Computed values

- tetragonal Pb4SnSSe4(100) surface (space group I4/m), 9.5 Å slab: DFT-HSE06 calculated bandgap 1.43 eV